crystal, space group, case, theory, remark, result
V_O with added H near the a-Al2O3/a-In3GaZn2O8 interface, -, at a depth of 1.3 Å in amorphous Al2O3 from interface 1, r²SCAN, one site in one model; one charge is only metastable; the passivant doesn't stay bonded at the defect; includes a wider rearrangement of the stack; its depth differs with its charge; the same calculation in HSE06 missed its lab check, transition level above valence band of amorphous In3GaZn2O8 (+3/+1) 2.00 eV
wurtzite AlN with Ca on 12.5% of the cation sites and Si on 12.5% of the cation sites, -, "stress-free, one quasi-random Al36Ca6Si6N48 cell, lowest unconstrained path found for polarization reversal in 48 formula units", r²SCAN+rVV10, -, volume per cation site (at the transition state) 22.35 Å³; c/a ratio (at the transition state) 1.630; calculated band gap (at the transition state) 3.0 eV
free pair of neutral antimony and lutetium atoms, -, "lowest-energy state found, μ > 0 for Lu(δ+) polarity", scalar-relativistic r²SCAN, -, dipole moment (0.9 Å apart) 5.73 D; dipole moment (1 Å apart) 5.60 D; dipole moment (1.1 Å apart) 5.37 D; dipole moment (1.2 Å apart) 2.59 D; dipole moment (1.3 Å apart) 2.63 D; dipole moment (1.4 Å apart) 2.51 D
unsupported (011) nanosheet comprising 8 cationic layers of orthorhombic Pca21-Hf0.5Zr0.5O2, -, "polar c axis, layer-by-layer Hf/Zr ordering, 2 adsorbed H2O per face per 37 Å² surface unit cell", r²SCAN+rVV10, not checked against measurements; it may have no barrier to the lower form; sensitive to the arrangement of H; only metastable, vacuum level at the polarization's positive face minus that at its negative face -2.14 eV
polar orthorhombic (Pca21) HfO2 with Ce on 6.25% of the cation sites, -, "(111) film at +2% biaxial strain, one quasi-random Hf30Ce2O64 cell, uniform polarization reversal through the tetragonal structure", HSE06 on r²SCAN+rVV10 geometries, -, calculated band gap (at the transition state) 4.0 eV
Ni2Al3, "P-3m1, trigonal", "W substitutional on Al (WAl), Al site with multiplicity 1 and Wyckoff letter a", r²SCAN + defect scattering theory, not checked against measurements, residual resistivity in the dilute limit (averaged over directions) 37.3 μΩ cm per at.%; residual resistivity in the dilute limit (along a) 28.4 μΩ cm per at.%; residual resistivity in the dilute limit (along c) 55.1 μΩ cm per at.%
"splitting of cyclo[C(CH3)(SiI3)CHCHCHCH] into cyclo[C(CH3)(SiI2)CHCHCHCH] and atomic iodine on silicon-terminated PtSi(011) (all species adsorbed, axes b < a < c)", -, -, optB88-vdW//rev-vdW-DF2, not checked against measurements, reaction energy (each species adsorbed separately) -1.72 eV
clean W(110), -, "MoF6 adsorbed on a full inhibitor layer of trimethoxy(propyl)silane (bound by Si(nPr)(OMe)3 → SiC5H13O2* + CH2O* + ½ H2; 2.0 per nm²), surface cell area 1.48 nm², p = 10 Pa", transition-state theory on r²SCAN+rVV10, "not checked against measurements; the adsorbed precursor is ionized, so this holds only at about one per cell; with estimated vibrations", "log10 of the equilibrium fractional coverage by the intact molecule, ignoring reactions (400 °C) 0.0"
"H-containing amorphous SiBCN (8 at.% H, simulated as Si28B24N54C8H10)", -, "reaction Si-C + HF → Si-F + H-C of one molecule with one Si-C bond, attack at Si with 2 N and 2 C nearest neighbors, breaking a typical 2.01 Å bond to C, which has 4 Si neighbors and bond angles of 91°, 115° and 117° with that bond", rev-vdW-DF2 on r²SCAN+rVV10 geometries, the same calculation in r2SCAN+rVV10 missed its lab check on reaction energies; the glass is a bond-switching model; this glass's gap and easiest reactions may be those of defects; the molecule splits at another bond first, "reaction energy (from the free gas and the empty glass, negative if favourable) 0.47 eV"
O in the Mo Σ17 (530)[001] symmetric tilt GB (bcc), -, "lowest-energy site, one solute atom per 0.87 nm²", r²SCAN, -, shortest O-Mo distance from the solute 2.01 Å; Bader charge of the O solute -1.24 e; Voronoi volume of the O solute 11.0 Å³
gas-phase dissociative electron attachment e⁻ + HfMe(NMe2)2 → Hf(NMe2)2⁻ + CH3, -, -, ωB97M-V//ωB97X-D3(BJ), not checked against measurements, thermochemical threshold energy at 0 K 3.01 eV
bilayer of α-In2Se3-type Ga2Se3 (fourfold side down) with its upper layer shifted 5/12 of the cell's long diagonal from AbBcA AbBcA stacking, -, "sites lettered from the bottom, anions in capitals, AbBcA BcCaB is at 1/3", r²SCAN+rVV10, not checked against measurements, energy relative to AbBcA BcCaB stacking 9.4 meV per unit cell; interlayer spacing between the facing atomic planes 3.299 Å; electrostatic potential step (vacuum above minus below) -2482.0 mV
ReBe2, P63/mmc, r2SCAN structure, LAK + Boltzmann transport with a constant relaxation time, the same calculation in r2SCAN missed its lab check on Hall coefficients for a constant mean free path, ordinary weak-field Hall coefficient at 295 K (negative if electron-like) (field along a) 0.192 ×10⁻¹⁰ m³/C; ordinary weak-field Hall coefficient at 295 K (negative if electron-like) (field along c) -2.00 ×10⁻¹⁰ m³/C; ordinary weak-field Hall coefficient at 295 K (negative if electron-like) (averaged over directions) -0.540 ×10⁻¹⁰ m³/C
3C-carborundum, "F-43m, cubic", "N interstitial defect (N_i), in the lowest-energy configuration along its migration path", HSE06, not checked against measurements, "lowest principal value of the elastic dipole (positive if it expands the crystal) (charge +1, Fermi level at the valence band top) 8.6 eV; middle principal value of the elastic dipole (positive if it expands the crystal) (charge +1, Fermi level at the valence band top) 12.2 eV; highest principal value of the elastic dipole (positive if it expands the crystal) (charge +1, Fermi level at the valence band top) 24.6 eV"
reaction PbOF2(g) + e⁻ → PbF2⁺(g) + O(g) + 2e⁻, -, -, ωB97M-V//ωB97X-D3(BJ), not checked against measurements, thermochemical threshold energy at 0 K 11.87 eV
CHCHCHCCH adsorbate on Cu(111), -, -, r²SCAN+rVV10//rev-vdW-DF2, the same calculation in rev-vdW-DF2 missed its lab check, formation energy (against CH4(g) and H2(g)) 7.67 eV
elementary step Al(CH3)ClI* → AlClI* + CH3* on Al-terminated γ-phase TiAl(110), -, -, harmonic transition-state theory on optB88-vdW//rev-vdW-DF2, the same calculation in rev-vdW-DF2 missed its lab check on barriers, "log10 of the forward rate constant in s⁻¹ (200 °C) 8.6; log10 of the forward rate constant in s⁻¹ (300 °C) 9.2; log10 of the forward rate constant in s⁻¹ (400 °C) 9.7; log10 of the backward rate constant in s⁻¹ (300 °C, per site at unit coverages) 10.8; log10 of the reaction probability per collision from the gas (300 °C) 0.0"
amorphous InGaZnO4 of low density (5.53 g/cm³), -, "In atom (neighbours O at 2.08, 2.09, 2.23, 2.23 and 2.25 Å; nearest metal Zn at 3.08 Å; 2.18 Å from the defect) at an O vacancy (charge +1; the missing O was bonded to 1 In and 2 Ga; nearest metals Ga at 1.7 Å, In at 2.2 Å, Ga at 2.5 Å, Zn at 3.0 Å and Ga at 3.5 Å)", LAK on r²SCAN geometries, a learned potential made the glass; it may ionize in a larger cell; this form is never the stable one in HSE06, net s spin on the atom (in its PAW sphere) 0.019 electrons; net p spin on the atom (in its PAW sphere) 0.017 electrons; net d spin on the atom (in its PAW sphere) 0.009 electrons
CHCHC on Rh(211) with 5.6 preadsorbed O atoms per nm², -, slab area 1.07 × 10⁻¹⁴ cm² per cell, rev-vdW-DF2, the search may have missed a lower arrangement of the layer, shortest bond from adsorbate C to surface Rh 1.96 Å; longest C-C bond length within the adsorbate 1.44 Å; C-H bond length within the adsorbate 1.10 Å
bare silicon (001) surface with a 2×1 reconstruction, -, "band of the rock of SiH3 bonded to C (mixed with the motion of the slab's own bonds; skeletal bend at C bonded to four Si; the lower in wavenumber of 2 such; one mode per cell) at the reacting site after the step SiH4(g) → SiH3* + H* (at the two atoms of one dimer (bare Si and bare C)), computational cell 2.4 nm² in area", GGA-PBEsol, "not checked against measurements; the product may have lower forms; rough, from few k-points", "infrared intensity (per cell, summed over both in-plane directions) 100 km/mol"
ceria (CeO2), Fm-3m, interstitial W, DD-RSH-CAM, this charge state isn't settled, "distance from the W atom to its nearest neighbour, O (charge +6) 1.81 Å; distance from the W atom to its nearest neighbour, O (charge +5) 1.90 Å; distance from the W atom to its nearest neighbour, O (charge +4) 2.12 Å; distance from the W atom to its nearest neighbour, O (charge +3) 2.17 Å; distance from the W atom to its nearest neighbour, O (charge +2) 2.20 Å"
ZB ZnO containing 33.3% calcium (cation basis), -, "no applied stress, one SQS realization with cell contents Zn32Ca16O48", r²SCAN+rVV10, -, effective coordination number of Zn 4.0; mean bond length of Zn 1.981 Å; effective coordination number of Ca 4.0; mean bond length of Ca 2.214 Å; effective coordination number of O 3.7; mean bond length of O 2.029 Å
single K atom adsorbed on a suspended 2H-MoTe2 monolayer, -, -, HSE06, depends on the cell's size; not checked against measurements, formation energy when neutral (from bcc K) -0.56 eV
"decomposition SiClN(CH3)2* → SiN(CH3)2* + Cl* over MnP-structured RhSi (011), Si termination, axes b < a < c", -, -, harmonic transition-state theory on RPBE//rev-vdW-DF2, "no saddle, as the path falls straight to the products", "log10 of the forward rate constant in s⁻¹ (200 °C) 10.4; log10 of the forward rate constant in s⁻¹ (300 °C) 11.1; log10 of the forward rate constant in s⁻¹ (400 °C) 11.5; log10 of the backward rate constant in s⁻¹ (300 °C, per site at unit coverages) 13.1"
titanium (Ti), "P63/mmc, hexagonal", In on Ti's site at the I2 stacking fault on (0001), r²SCAN, not checked against measurements, "segregation energy (on the site nearest the fault plane, negative if bound) -0.401 eV"
wurtzite AlN, P63mc, "vacancy on N's site, charge +3", r²SCAN, a lower structure may have been missed; this charge state may not be the stable one, distance from the vacant site to Al (the 3 nearest Al) 2.31 Å; distance from the vacant site to Al (the 4th nearest Al) 2.63 Å
amorphous In-Zn oxide (In:Zn = 1:1), -, "O atom (bonded to 2 In and 1 Zn; 3.34 Å from the defect) at interstitial H (charge +1; as a hydroxyl; nearest metals Zn at 2.5 Å, Zn at 2.5 Å, In at 2.8 Å, In at 2.9 Å and In at 3.1 Å)", HSE06 on r²SCAN geometries, such values missed their lab check; a learned potential made the glass, quadrupole coupling C_Q of ¹⁷O 4.55 MHz
HfO2, Pca21, "C on O's site next to Ti on Hf's site, charge -2, at a 4-fold site of O, C1 symmetry, local vibrational mode: the only one, mainly a stretch of Ti-C", r²SCAN, "its lab check passed, but had no case like this", isotope shift of the harmonic wavenumber (¹³C in place of ¹²C at the defect's C) -28.1 cm-1; isotope shift of the harmonic wavenumber (⁴⁶Ti in place of ⁴⁸Ti at a Ti 1.86 Å from the defect's C) 1.3 cm-1
Mo + Cl dissociation channel of the isolated MoCl molecule, -, -, ωB97M-V//ωB97X-D3(BJ), not checked against measurements, bond dissociation energy at 0 K 3.85 eV
one Au atom on a free-standing trigonal-prismatic (1H) NbS2 monolayer lacking one S atom in the upper face and the S atom directly beneath it, -, -, rev-vdW-DF2, not checked against measurements; leaving the opening costs more, barrier to pass through the sheet from where it lands 1.36 eV
a-InGaZnO (In:Ga:Zn = 10:1:1), -, "In atom (neighbours O at 2.05, 2.08 and 2.08 Å; nearest metal In at 3.21 Å; 3.77 Å from the defect) with the most spin in its sphere at an O vacancy holding one H (charge 0; as H on metal; the missing O was bonded to 3 In; nearest metals In at 2.1 Å, In at 2.1 Å, In at 3.1 Å, In at 3.7 Å and Ga at 3.7 Å)", r²SCAN, not checked against measurements; a learned potential made the glass; it may ionize in a larger cell; this method's Ga and In couplings were 30 to 70% too small in two measured radicals; the isotropic part lacks core polarization; this form is never the stable one in HSE06, isotropic ¹¹⁵In hyperfine coupling 4780 MHz; principal ¹¹⁵In hyperfine value (smallest in size) 4713 MHz; principal ¹¹⁵In hyperfine value (middle in size) 4715 MHz; principal ¹¹⁵In hyperfine value (largest in size) 4911 MHz
"aqueous Ga(OH)2(H2O)-SbH2 + HCl reaction (Ga–Sb cleavage, GaSb cluster model)", -, "via initial addition of the incoming ligand to the metal, 1 M etchant as a preformed complex, 3 added explicit waters", PBE0-D3(BJ)/SMD//B3LYP-D4, this method missed its lab check; includes the metal's uptake of water; the metal may hold too few waters, "Gibbs energy of the reactant complex relative to the separated reactants (25 °C) -34.2 kJ/mol; Gibbs energy of the first transition state relative to the separated reactants (Ga-Cl forms, 25 °C) -13.2 kJ/mol; Gibbs energy of the first intermediate relative to the separated reactants (with the bond whole and a new group other than water on the metal, 25 °C) -56.4 kJ/mol; Gibbs energy of the second transition state relative to the separated reactants (2 H transfers, 25 °C) 36.5 kJ/mol; Gibbs energy of the second intermediate relative to the separated reactants (with the bond whole and a new group other than water on the metal, 25 °C) 12.1 kJ/mol; Gibbs energy of the third transition state relative to the separated reactants (Ga-O forms and Ga-Sb breaks, 25 °C) 24.0 kJ/mol"